First-principles data

Zn4S2SeTe (P3m1), P3m1 order with 30% unlike pairs
functional: DFT-PBEsol
remark: doubtful: it includes the strain energy of another functional's geometry
energy relative to the P3m1 ordering with 20% unlike pairs: 0.345 meV/atom

SnSSe (P3m1), P3m1 order with 10% unlike pairs
functional: PBEsol+D3(BJ)
remark: doubtful: it includes the strain energy of another functional's geometry
energy relative to the P3m1 ordering with 20% unlike pairs: -0.140 meV/atom

La₂YLuO₆ (P3m1, #156), P3m1 order with 40% unlike pairs
functional: DFT-PBE
energy relative to the P3m1 ordering with 20% unlike pairs: -14.44 meV/atom

In₂GaAlN₄ (P3m1, #156), P3m1 order with 30% unlike pairs
functional: DFT-PBEsol
energy relative to the P3m1 ordering with 20% unlike pairs: 2.740 meV/atom

MgCdZn₂O₄ (P3m1, #156), P3m1 order with 30% unlike pairs
functional: DFT-PBE
energy relative to the P3m1 ordering with 20% unlike pairs: -5.123 meV/atom

InGaSc₂N₄ (P3m1, #156), P3m1 order with 30% unlike pairs
functional: rSCAN
remark: doubtful: it includes the strain energy of another functional's geometry
energy relative to the P3m1 ordering with 20% unlike pairs: 1.658 meV/atom

Cd₂HgZnS₄ (P3m1, #156), P3m1 order with 40% unlike pairs
functional: PET-OMAD-S+D3(BJ) (machine-learned potential)
energy relative to the P3m1 ordering with 20% unlike pairs: 1.079 meV/atom

PbGe₂SnTe₅ (P3m1, #156), P3m1 order with 10% unlike pairs
functional: MS2
remark: doubtful: it includes the strain energy of another functional's geometry
energy relative to the P3m1 ordering with 20% unlike pairs: 6.741 meV/atom